amorphous TiO₂ film surface with an areal OH density of 4.1/nm², reaction O-H* + HfCp2Cl2 → O-Hf(C5H5)2Cl* + HCl (HfCp2Cl2 = dichlorobis(cyclopentadienyl)hafnium), 1.46 nm² periodic slab, gas held at 10 Pa by transition-state theory on HSE06-D3(BJ)//r2SCAN+rVV10 (remark: not checked against measurements; one patch of a glass that a learned potential made) => k_B T² d ln k_des/dT for the gaseous product at 250 °C 0.62 eV, lg(k_des/s⁻¹) for gaseous product desorption, T = 250 °C 9.3
amorphous Si₃N₄ with 4.3×10¹⁴ cm⁻² NH₂ and 4.3×10¹⁴ cm⁻² NH, reaction C2H3O2* + H* → AcOH at a full inhibitor layer of acetic acid (bound by AcOH + NH2* → C2H3O2* + NH3; 4.3 per nm²), 1.16 nm² supercell by transition-state theory on rev-vdW-DF2//r2SCAN+rVV10 (remark: r2SCAN+rVV10 missed its lab check on layers' densities and losses; its edge-sharing tetrahedra may be unusually reactive; one patch of a glass that a learned potential made; the slab has a lower form) => k_B T² d ln k_des/dT for the gaseous product at 250 °C 1.92 eV, lg(k_des/s⁻¹) for gaseous product desorption, T = 250 °C -0.2
amorphous SiO₂ film surface with an areal OH density of 4.1/nm², reaction O-H* + Hf(NMe2)4 → O-Hf(NMe2)3* + HNMe2 (Hf(NMe2)4 = tetrakis(dimethylamido)hafnium) at a full inhibitor layer of acetic acid (bound by AcOH + OH* → C2H3O2* + H2O; 3.4 per nm²), less one molecule per cell,, 1.45 nm² periodic slab, gas held at 10 Pa by transition-state theory on HSE06-D3(BJ)//r2SCAN+rVV10 (remark: not checked against measurements; one patch of a glass that a learned potential made; the slab has a lower form; with estimated vibrations) => k_B T² d ln k_des/dT for the gaseous product at 250 °C 0.70 eV, lg(k_des/s⁻¹) for gaseous product desorption, T = 250 °C 10.0
amorphous HfO₂ film surface with an areal OH density of 6.7/nm², reaction O-H* + Hf(MeCp)2Me2 → O-Hf(MeCp)2Me* + CH4 (Hf(MeCp)2Me2 = dimethylbis(methylcyclopentadienyl)hafnium) at a full inhibitor layer of acetic acid (bound by AcOH + OH* → C2H3O2* + H2O; 6.7 per nm²), less one molecule per cell,, 1.19 nm² periodic slab, gas held at 10 Pa by transition-state theory on ωB97M-V//r2SCAN+rVV10 (remark: not checked against measurements; a surface atom is drawn up, over an unknown barrier; one patch of a glass that a learned potential made; with estimated vibrations) => k_B T² d ln k_des/dT for the gaseous product at 250 °C 0.01 eV, lg(k_des/s⁻¹) for gaseous product desorption, T = 250 °C 12.8
amorphous Al₂O₃ film surface with an areal OH density of 7.2/nm², reaction O-H* + WF6 → O-WF5* + HF, 1.11 nm² periodic slab, gas held at 10 Pa by transition-state theory on r2SCAN+rVV10 (remark: not checked against measurements; one patch of a glass that a learned potential made; other bonds change too; the slab has a lower form) => k_B T² d ln k_des/dT for the gaseous product at 250 °C 0.72 eV, log₁₀ of the Arrhenius prefactor for desorption of the gaseous reaction product, in s⁻¹, at 250 °C 15.9, lg(k_des/s⁻¹) for gaseous product desorption, T = 250 °C 8.9
hydroxylated (-111) surface of monoclinic ZrO₂, with 4.5 bridging OH groups per nm², reaction O-H* + MoO2Cl2 → O-MoO2Cl* + HCl at a full inhibitor layer of trimethoxy(propyl)silane (bound by Si(nPr)(OMe)3 + H* → SiC5H13O2* + CH4O; 2.3 per nm²), less one molecule per cell,, 1.33 nm² periodic slab, gas held at 10 Pa by transition-state theory on ωB97M-V//r2SCAN+rVV10 (remark: not checked against measurements; with estimated vibrations) => k_B T² d ln k_des/dT for the gaseous product at 400 °C 0.34 eV, lg(k_des/s⁻¹) for gaseous product desorption, T = 400 °C 12.7
Cu₂O(100) surface bearing 5.6 bridging OH groups per nm², representing the native oxide of copper, reaction O-H* + Ru(acac)2(CO)2 → O-Ru(acac)(CO)2* + Hacac (Ru(acac)2(CO)2 = bis(acetylacetonato)dicarbonylruthenium), 1.43 nm² periodic slab, gas held at 10 Pa by transition-state theory on HSE06-D3(BJ)//r2SCAN+rVV10 (remark: not checked against measurements) => k_B T² d ln k_des/dT for the gaseous product at 250 °C 1.24 eV, lg(k_des/s⁻¹) for gaseous product desorption, T = 250 °C 6.7
wz-CoO(0001) with 5.7 bridging OH nm⁻², as a model of the native oxide on cobalt, reaction O-H* + SiMe3(NMe2) → O-SiMe3* + HNMe2 (SiMe3(NMe2) = (dimethylamino)trimethylsilane), 1.40 nm² periodic slab, gas held at 10 Pa by transition-state theory on optB88-vdW//r2SCAN+rVV10 (remark: not checked against measurements; this method nearly closes the oxide's gap; with estimated vibrations) => k_B T² d ln k_des/dT for the gaseous product at 250 °C 0.36 eV, lg(k_des/s⁻¹) for gaseous product desorption, T = 250 °C 12.8
amorphous InGaZnO₄ film surface with an areal OH density of 6.9/nm², reaction O-H* + Ru(EtCp)2 → O-Ru(EtCp)* + EtCpH (Ru(EtCp)2 = bis(ethylcyclopentadienyl)ruthenium), 1.16 nm² periodic slab, gas held at 10 Pa by transition-state theory on r2SCAN+rVV10 (remark: not checked against measurements; one patch of a glass that a learned potential made; the slab has a lower form) => k_B T² d ln k_des/dT for the gaseous product at 250 °C 1.62 eV, log₁₀ of the Arrhenius prefactor for desorption of the gaseous reaction product, in s⁻¹, at 250 °C 19.4, lg(k_des/s⁻¹) for gaseous product desorption, T = 250 °C 3.8
Si(100)-(2×1) with H-Si-Si-H surface dimers (one H per dimer atom), reaction Si-H* + Hf(MeCp)2Me2 → Si-Hf(MeCp)2Me* + CH4 (Hf(MeCp)2Me2 = dimethylbis(methylcyclopentadienyl)hafnium), 1.18 nm² periodic slab, gas held at 10 Pa by transition-state theory on rev-vdW-DF2//r2SCAN+rVV10 (remark: not checked against measurements) => k_B T² d ln k_des/dT for the gaseous product at 250 °C 0.08 eV, lg(k_des/s⁻¹) for gaseous product desorption, T = 250 °C 11.7
hydroxylated w-ZnO(0001) with 5.6 bridging OH nm⁻², reaction OH* + aniline → NHPh* + H2O, 1.08 nm² periodic slab, gas held at 10 Pa by transition-state theory on rev-vdW-DF2//r2SCAN+rVV10 (remark: not checked against measurements; the polar slab has an unscreened field) => k_B T² d ln k_des/dT for the gaseous product at 250 °C 0.87 eV, lg(k_des/s⁻¹) for gaseous product desorption, T = 250 °C 8.1
native oxide of molybdenum, modeled as amorphous MoO₃ with 4.1 OH per nm², reaction O-H* + HfI4 → O-HfI3* + HI, 1.46 nm² periodic slab, gas held at 10 Pa by transition-state theory on HSE06-D3(BJ)//r2SCAN+rVV10 (remark: not checked against measurements; a structure isn't fully relaxed; one patch of a glass that a learned potential made) => k_B T² d ln k_des/dT for the gaseous product at 250 °C 0.59 eV, lg(k_des/s⁻¹) for gaseous product desorption, T = 250 °C 9.5
AlN(0001) slab in which three of every four top aluminum atoms carry NH₂ and the fourth carries NH₃, reaction Ru(chd)(CO)3 → Ru(chd)(CO)2* + CO (Ru(chd)(CO)3 = tricarbonyl(1,3-cyclohexadiene)ruthenium), 1.00 nm² periodic slab, gas held at 10 Pa by transition-state theory on r2SCAN+rVV10 (remark: not checked against measurements; the polar slab has an unscreened field) => k_B T² d ln k_des/dT for the gaseous product at 250 °C 0.13 eV, log₁₀ of the Arrhenius prefactor for desorption of the gaseous reaction product, in s⁻¹, at 250 °C 14.2, lg(k_des/s⁻¹) for gaseous product desorption, T = 250 °C 12.9
amorphous WO₃, OH coverage 4.1 nm⁻² (native WOx model), reaction O-H* + Hf(OiPr)4 → O-Hf(OiPr)3* + iPrOH (Hf(OiPr)4 = tetraisopropoxohafnium), 1.46 nm² periodic slab, gas held at 10 Pa by transition-state theory on HSE06-D3(BJ)//r2SCAN+rVV10 (remark: not checked against measurements; an upper limit; one patch of a glass that a learned potential made; other bonds change too) => k_B T² d ln k_des/dT for the gaseous product at 250 °C 1.13 eV, lg(k_des/s⁻¹) for gaseous product desorption, T = 250 °C 7.6
amorphous Ta₂O₅ film surface with an areal OH density of 4.7/nm², reaction O-H* + Ru(EtCp)2 → O-Ru(EtCp)* + EtCpH (Ru(EtCp)2 = bis(ethylcyclopentadienyl)ruthenium) at a full inhibitor layer of trimethoxy(propyl)silane (bound by Si(nPr)(OMe)3 + H* → SiC5H13O2* + CH4O; 1.6 per nm²), less one molecule per cell,, 1.27 nm² periodic slab, gas held at 10 Pa by transition-state theory on r2SCAN+rVV10 (remark: not checked against measurements; one patch of a glass that a learned potential made; the slab has a lower form; with estimated vibrations) => k_B T² d ln k_des/dT for the gaseous product at 250 °C 1.91 eV, log₁₀ of the Arrhenius prefactor for desorption of the gaseous reaction product, in s⁻¹, at 250 °C 19.6, lg(k_des/s⁻¹) for gaseous product desorption, T = 250 °C 1.3
TiN(111) capped by 1 ML O in the next-layer N positions, with one in three O bearing H, reaction O-H* + WF6 → O-WF5* + HF, 0.93 nm² periodic slab, gas held at 10 Pa by transition-state theory on r2SCAN+rVV10 (remark: not checked against measurements) => k_B T² d ln k_des/dT for the gaseous product at 250 °C 0.20 eV, log₁₀ of the Arrhenius prefactor for desorption of the gaseous reaction product, in s⁻¹, at 250 °C 14.2, lg(k_des/s⁻¹) for gaseous product desorption, T = 250 °C 12.3
bare W(110), reaction [C2H3N3]* + Mo(CO)6 → [C2H3N3]Mo(CO)5* + CO at a full inhibitor layer of 1,2,4-triazole (bound by triazole → C2H3N3*; 2.7 per nm²), 1.48 nm² cell, gas at 10 Pa by transition-state theory on rev-vdW-DF2//r2SCAN+rVV10 (remark: not checked against measurements; with estimated vibrations) => k_B T² d ln k_des/dT for the gaseous product at 250 °C 1.70 eV, lg(k_des/s⁻¹) for gaseous product desorption, T = 250 °C 1.6, log10 of the fraction of impinging molecules that react at 250 °C -2.6
4H-SiC(0001), with one OH on each top Si atom, reaction O-H* + MoF6 → O-MoF5* + HF, 0.98 nm² cell, gas at 10 Pa by transition-state theory on optB88-vdW//r2SCAN+rVV10 (remark: not checked against measurements; on the hexagonally stacked one of this polytype's two terraces) => k_B T² d ln k_des/dT for the gaseous product at 250 °C 0.36 eV, lg(k_des/s⁻¹) for gaseous product desorption, T = 250 °C 12.2